Relaxed structures from a DFT study of S on C's site next to a vacancy of C in SiC (P63mc)

They can include metastable forms and reference structures, such as a clean host or a free molecule. Learned potentials proposed many of the starting structures, and made any amorphous part.

A periodic cell (C198SSi200), relaxed in r2SCAN:
399
Lattice="15.3893 0 0 -7.6947 13.3275 0 0 0 20.1545" pbc="T T T"
Si 12.311 0.003 -0.001
Si 10.774 2.669 -0.001
Si -3.078 5.333 0.002
Si 9.235 5.333 0.001
Si -4.617 7.998 0.004
Si -1.54 7.997 0.003
Si 1.538 7.996 0.001
Si 4.616 7.997 0
Si 7.695 7.997 0.002
Si 0 10.662 0
Si 3.077 10.663 0.002
Si 6.154 10.663 0
C -0.005 0.008 1.879
C 3.076 0.009 1.876
C 6.159 0.007 1.879
C 9.236 0.007 1.886
C 12.309 0.006 1.887
C -1.541 2.673 1.886
C 1.533 2.676 1.873
C 4.621 2.677 1.872
C 7.698 2.674 1.884
C 10.773 2.673 1.889
C -3.079 5.339 1.892
C -0.003 5.338 1.888
C 3.075 5.338 1.882
C 6.159 5.34 1.884
C 9.235 5.339 1.891
C -4.618 8.004 1.894
C -1.541 8.003 1.893
C 1.536 8 1.89
C 4.616 8.001 1.888
C 7.695 8.003 1.89
C -6.157 10.666 1.884
C -3.079 10.667 1.885
C -0.002 10.665 1.888
C 3.076 10.666 1.89
C 6.153 10.666 1.887
Si -0.002 1.784 2.512
Si 3.075 1.796 2.488
Si 6.158 1.786 2.501
Si 9.235 1.784 2.516
Si 12.311 1.783 2.518
Si -1.541 4.449 2.52
Si 1.535 4.451 2.513
Si 4.617 4.457 2.502
Si 7.696 4.451 2.516
Si 10.773 4.45 2.521
Si -3.08 7.116 2.525
Si -0.004 7.115 2.522
Si 3.076 7.114 2.516
Si 6.157 7.117 2.518
Si 9.234 7.117 2.523
Si -4.618 9.784 2.522
Si -1.543 9.781 2.522
Si 1.537 9.778 2.519
Si 4.615 9.778 2.518
Si 7.693 9.781 2.519
Si -6.163 12.445 2.5
Si -3.077 12.445 2.5
Si 0.005 12.443 2.507
Si 3.078 12.444 2.517
Si 6.152 12.444 2.514
C -0.002 1.787 4.407
C 3.077 1.812 4.368
C 6.16 1.791 4.398
C 9.235 1.786 4.414
C 12.31 1.785 4.414
C -1.543 4.453 4.416
C 1.534 4.457 4.409
C 4.619 4.471 4.396
C 7.697 4.455 4.414
C 10.772 4.453 4.417
C -3.082 7.122 4.422
C -0.007 7.12 4.42
C 3.075 7.119 4.412
C 6.158 7.124 4.415
C 9.234 7.123 4.42
C -4.619 9.793 4.42
C -1.546 9.79 4.421
C 1.536 9.78 4.414
C 4.612 9.78 4.412
C 7.692 9.787 4.412
C 0.01 12.443 4.4
C 3.078 12.445 4.413
C 6.15 12.445 4.406
C -6.167 12.451 4.385
C -3.076 12.455 4.389
Si 3.064 0.028 4.954
Si 6.17 0.002 4.991
Si 9.239 0.007 5.032
Si 12.311 0.006 5.036
Si 15.382 0.006 5.027
Si -1.54 2.675 5.036
Si 1.536 2.679 5.024
Si 4.616 2.699 4.982
Si 7.699 2.679 5.03
Si 10.775 2.676 5.037
Si -3.08 5.345 5.042
Si -0.006 5.343 5.039
Si 3.073 5.345 5.029
Si 9.237 5.347 5.04
Si 6.16 5.351 5.031
Si -4.619 8.018 5.048
Si -1.547 8.014 5.047
Si 1.535 8.005 5.038
Si 4.614 8.006 5.036
Si 7.697 8.016 5.042
Si -6.16 10.684 5.04
Si -3.087 10.688 5.049
Si -0.001 10.668 5.036
Si 3.075 10.668 5.036
Si 6.15 10.67 5.035
C 3.064 0.071 6.797
C 6.177 0.006 6.888
C 9.237 0.007 6.925
C 12.309 0.006 6.925
C 15.379 0.001 6.907
C -1.541 2.674 6.924
C 1.536 2.679 6.917
C 4.626 2.71 6.88
C 7.701 2.68 6.927
C 10.775 2.677 6.928
C -3.081 5.348 6.931
C -0.007 5.343 6.93
C 3.077 5.341 6.921
C 6.161 5.352 6.924
C 9.237 5.351 6.93
C -4.62 8.029 6.94
C -1.552 8.023 6.94
C 1.535 8.004 6.927
C 4.613 8.004 6.926
C 7.699 8.023 6.933
C -6.166 10.7 6.923
C -3.092 10.71 6.947
C 0 10.674 6.926
C 3.072 10.666 6.925
C 6.141 10.667 6.921
Si 4.618 0.915 7.281
Si 1.528 0.89 7.544
Si 7.709 0.902 7.545
Si 3.07 3.565 7.538
Si 6.168 3.58 7.54
Si 10.779 0.899 7.556
Si 13.851 0.894 7.556
Si -0.001 3.559 7.556
Si 9.243 3.574 7.558
Si 12.315 3.569 7.558
Si -1.545 6.24 7.563
Si 1.534 6.227 7.554
Si 4.615 6.231 7.554
Si 7.703 6.247 7.558
Si 10.775 6.249 7.564
Si -3.092 8.936 7.58
Si -0.003 8.895 7.561
Si 3.074 8.89 7.559
Si 6.15 8.897 7.56
Si 9.236 8.934 7.57
Si -1.536 11.557 7.562
Si 1.541 11.555 7.559
Si 4.609 11.555 7.559
Si 7.674 11.556 7.565
Si -4.647 11.678 7.553
C 1.552 0.774 9.407
S 4.566 0.831 9.445
C 0.021 3.529 9.449
C 3.072 3.559 9.44
C 6.184 3.59 9.445
C 7.746 0.905 9.451
C 10.788 0.901 9.452
C 13.841 0.89 9.451
C 9.245 3.574 9.454
C 12.318 3.569 9.454
C -1.54 6.235 9.458
C 1.535 6.219 9.45
C 4.613 6.217 9.453
C 7.709 6.249 9.455
C 10.778 6.255 9.46
C 0.007 8.88 9.457
C 3.073 8.882 9.456
C 6.139 8.881 9.457
C 9.236 8.942 9.469
C -3.093 8.964 9.475
C -1.463 11.538 9.462
C 7.586 11.536 9.453
C 1.552 11.552 9.458
C 4.586 11.551 9.456
Si -4.799 12.422 9.898
Si 9.28 -0.001 10.082
Si 12.317 0 10.077
Si 1.562 2.562 10.058
Si -1.533 2.661 10.072
Si 7.719 2.683 10.084
Si 10.785 2.677 10.078
Si 4.629 2.877 10.143
Si -3.077 5.347 10.08
Si 0.003 5.317 10.075
Si 3.063 5.342 10.075
Si 6.173 5.372 10.08
Si 9.245 5.355 10.081
Si -4.618 8.045 10.09
Si -1.549 8.026 10.088
Si 1.538 7.989 10.081
Si 4.61 7.994 10.081
Si 7.696 8.028 10.087
Si 0.038 10.637 10.09
Si 3.074 10.658 10.082
Si 6.106 10.653 10.085
Si 7.69 13.311 10.058
Si 9.114 10.713 10.175
Si -3.058 10.774 10.179
Si -1.32 13.227 10.155
C 1.549 2.623 11.946
C -4.617 13.21 11.934
C -1.534 2.655 11.963
C 4.621 2.653 11.975
C 7.703 2.664 11.966
C 10.778 2.664 11.966
C -3.075 5.329 11.969
C 0.007 5.31 11.963
C 3.078 5.315 11.963
C 6.154 5.322 11.968
C 9.237 5.332 11.969
C -4.617 7.996 11.978
C -1.531 7.984 11.976
C 1.54 7.983 11.97
C 4.611 7.984 11.972
C 7.684 7.985 11.977
C 0.013 10.647 11.982
C 6.138 10.645 11.979
C 3.076 10.652 11.973
C -1.516 13.309 11.993
C 1.55 13.321 11.971
C 4.619 13.32 11.968
C 7.696 13.304 11.961
C -3.039 10.624 12.052
C 9.181 10.612 12.057
Si 3.07 1.68 12.535
Si 0.003 1.749 12.586
Si 6.173 1.769 12.601
Si 9.246 1.773 12.6
Si 12.318 1.77 12.595
Si -1.536 4.43 12.594
Si 1.544 4.406 12.583
Si 4.613 4.441 12.615
Si 7.7 4.443 12.6
Si 10.777 4.442 12.599
Si -3.076 7.105 12.603
Si 0.004 7.088 12.598
Si 3.075 7.095 12.601
Si 6.151 7.099 12.604
Si 9.232 7.109 12.604
Si -1.52 9.748 12.635
Si 7.665 9.747 12.642
Si -4.623 9.764 12.624
Si 1.546 9.759 12.609
Si 4.609 9.763 12.608
Si -6.154 12.408 12.613
Si -3.09 12.405 12.617
Si 0.027 12.417 12.628
Si 3.088 12.429 12.603
Si 6.158 12.426 12.598
C 3.083 1.748 14.46
C 0 1.764 14.485
C 6.162 1.767 14.489
C 9.237 1.771 14.494
C 12.313 1.77 14.491
C -1.538 4.434 14.49
C 1.542 4.423 14.482
C 4.617 4.431 14.497
C 7.696 4.437 14.493
C 10.774 4.438 14.494
C -3.076 7.103 14.499
C 0.004 7.093 14.494
C 3.077 7.095 14.495
C 6.152 7.097 14.498
C 9.232 7.104 14.5
C -4.617 9.766 14.516
C -1.521 9.756 14.523
C 1.543 9.762 14.502
C 4.611 9.762 14.502
C 7.674 9.755 14.528
C -6.164 12.425 14.513
C -3.065 12.428 14.512
C 0.01 12.427 14.51
C 3.081 12.431 14.498
C 6.154 12.428 14.497
Si 1.546 2.643 15.097
Si 4.611 2.646 15.102
Si -1.535 2.656 15.111
Si 7.698 2.66 15.116
Si 10.777 2.661 15.116
Si -3.075 5.326 15.117
Si 0.004 5.316 15.111
Si 3.074 5.318 15.114
Si 6.156 5.323 15.119
Si 9.236 5.328 15.118
Si -1.532 7.983 15.128
Si 1.54 7.984 15.12
Si 4.614 7.987 15.121
Si 7.689 7.985 15.131
Si 10.773 7.991 15.125
Si 0.008 10.648 15.134
Si -3.07 10.65 15.127
Si 3.078 10.654 15.124
Si 6.147 10.653 15.131
Si 9.225 10.651 15.128
Si -4.616 13.31 15.113
Si -1.535 13.317 15.124
Si 1.547 13.322 15.124
Si 4.62 13.321 15.117
Si 7.694 13.316 15.119
C 1.542 2.656 16.992
C 4.616 2.657 16.994
C 7.697 2.662 17.003
C 10.774 2.663 17.005
C 13.851 2.661 17.001
C -3.077 5.327 17.006
C 0.002 5.324 17.001
C 3.077 5.324 17.002
C 6.156 5.326 17.006
C 9.235 5.327 17.007
C -1.537 7.987 17.014
C 1.539 7.991 17.008
C 4.615 7.991 17.009
C 7.693 7.988 17.016
C 10.773 7.99 17.013
C -3.075 10.655 17.015
C 0.005 10.658 17.018
C 3.077 10.659 17.012
C 6.15 10.659 17.016
C 9.231 10.655 17.015
C -4.616 13.321 17.005
C -1.534 13.324 17.01
C 1.542 13.325 17.01
C 4.616 13.324 17.007
C 7.691 13.323 17.008
Si 1.539 0.882 17.63
Si 4.616 0.882 17.631
Si 7.698 0.886 17.636
Si 10.775 0.888 17.637
Si 13.85 0.886 17.635
Si 0.002 3.547 17.627
Si 3.077 3.546 17.626
Si 6.155 3.548 17.628
Si 9.236 3.552 17.635
Si 12.314 3.551 17.634
Si -1.537 6.213 17.638
Si 1.538 6.214 17.634
Si 4.616 6.214 17.634
Si 7.695 6.214 17.64
Si 10.774 6.216 17.639
Si -3.077 8.879 17.641
Si 0.001 8.879 17.641
Si 3.077 8.881 17.639
Si 6.154 8.881 17.641
Si 9.233 8.879 17.642
Si -4.617 11.545 17.636
Si -1.537 11.546 17.64
Si 1.541 11.548 17.642
Si 4.615 11.549 17.642
Si 7.693 11.547 17.639
C 1.537 0.89 19.525
C 4.618 0.89 19.525
C 7.697 0.891 19.53
C 10.773 0.892 19.531
C 13.848 0.891 19.529
C -0.002 3.555 19.523
C 3.077 3.554 19.522
C 6.158 3.555 19.523
C 9.235 3.556 19.53
C 12.311 3.556 19.53
C -1.539 6.219 19.533
C 1.538 6.22 19.529
C 4.616 6.219 19.529
C 7.696 6.219 19.533
C 10.773 6.22 19.535
C -3.078 8.884 19.535
C 0 8.884 19.535
C 3.077 8.885 19.534
C 6.155 8.885 19.535
C 9.233 8.884 19.535
C -4.617 11.55 19.53
C -1.538 11.551 19.533
C 1.539 11.552 19.536
C 4.615 11.553 19.535
C 7.693 11.551 19.533
Si -0.003 0.003 20.148
Si 3.077 0.002 20.144
Si 6.157 0.003 20.147
Si 1.536 2.668 20.142
Si 4.618 2.669 20.141
Si 7.697 2.669 20.149
Si 3.076 5.331 20.147
Si 6.157 5.333 20.149
Si 9.236 0.003 20.152
Si -1.539 2.668 20.151
Si -0.001 5.331 20.152
Si -6.157 10.662 20.152
Si -3.079 10.662 20.152
